Computed values

Compound  Space group  Method  Average DOS within approximately ±0.2 eV of the Fermi level [states/eV per atom]  Mean magnitude of the group velocity on the Fermi surface [10⁵ m/s]
PtCu3  Pm-3m  HSE  0.285  8.385